Simulation summary

Within HSE06, CsNa₂AgO₂ (Fmmm, orthorhombic) is found to have a calculated electronic band gap of 3.19 eV. Within r²SCAN, BaCaZn₂Sn₂ (P3̄m1, trigonal) is found to have a mean density of states in a window of roughly ±0.2 eV centred on EF of 0.157 states/eV per atom. A substitutional Cr impurity at the Al site (CrAl) in L21 NbRu₂Al (1-in-8 replacement) was studied in r²SCAN, where its length of lattice vector a equals 6.157 Å, its average bond length at the dopant site (8 nearest neighbors) equals 2.671 Å and its relative change in volume per atom equals 0.156 %. Within HSE06, the (001) low-temperature triclinic iridium ditelluride surface (8.5 Å thick film) is found to have a mean density of states in a window of roughly ±0.2 eV centred on EF of 0.556 states/eV per atom. the (001) TaNb₅Mo₆ surface (Immm, orthorhombic) (20.3 Å thick film) was studied in rev-vdW-DF2, where its calculated electronic band gap equals 0.00 eV. Within PBEsol, a substitutional Na impurity at the Hf site (NaHf) in hafnon (hafnium silicate) (16.7% Na-doped) (remark: doubtful: the moment doesn't fit the electron count, so bands are partly filled on this k-mesh) is found to have a M_tot per cell of 2.778 μB and a largest local magnetic moment (spin contribution) of 0.401 μB. A substitutional Si impurity at the Bi site (SiBi) (site 2 of 2) in LaScBi₂O₆ (R3, rhombohedral) (1-in-6 replacement) was studied in PET-OMat-S (machine-learned potential) (remark: doubtful: the cells may differ in a second way, such as a distortion that only some of them made, so their differences needn't come from the stated change), where its substitution energy equals -3.03 eV. the (101̄1) Ti₆WO₁₂ surface (R3̄, rhombohedral) (11.3 Å thick film) was studied in r2SCAN+D3(BJ), where its largest local magnetic moment (spin contribution) equals 0.441 μB. Mo₂Ru₃Ni (P3m1, trigonal) was studied in PET-OMat-S (machine-learned potential), where its average volume per atom equals 14.0 A^3/atom. Within HSEsol, a (110)-oriented slab of SrTcO₃ (roughly 10 angstroms thick, using the ordered phase's crystallographic axes) is found to have an ionisation energy of 4.46 eV. Within PBEsol, the (101) Rb₂TcCl₂Br₄ surface (I4/mmm, tetragonal) (11.7 Å thick film) is found to have a mean density of states in a window of roughly ±0.2 eV centred on EF of 1.351 states/eV per atom. Within LDA, the (101) Ca₃Ga₂O₆ surface (I4/mmm, tetragonal) (7.4 Å thick film) (remark: doubtful: it includes the strain energy of another functional's geometry) is found to have a surface energy γ of 1.02 J m-2.